Simulation summary

| Crystal | Space group | Case | Method | Remark | Axial ¹⁸³W hyperfine coupling b (A∥ = a + 2b) [MHz] |
|---|---|---|---|---|---|
| monoclinic hafnium oxide | P2₁/c | Va_{O}-W_{Hf}, charge +2, spin 1, on the O site with 3 Hf at a mean 2.08 Å, about C1 symmetry, nucleus: W with 6 O at 1.93 to 2.23 Å, part of the defect and with the most spin | r2SCAN on HSE06 geometries | transition-metal guests' couplings missed their lab check; the orbital term is left out, and may be large; the isotropic part lacks core polarization; in a test radical the isotropic part was over 25% off the all-electron value | 12.6 |